Calculated properties

r2SCAN+rVV10 predicts that rhombohedral CaSn₂As₂ [R3̄m] has a magnetization M of 0.00 μB per atom.